Calculated properties

Tl3Sr2PaTe6 in C2/m
functional: r²SCAN+rVV10
energy above the convex hull: 0.0 meV atom⁻¹
energy of cohesion: 3.85 eV/atom
ρ_calc: 6.72 g/cm3
ΔH_f (incl. SOC): -1.087 eV/atom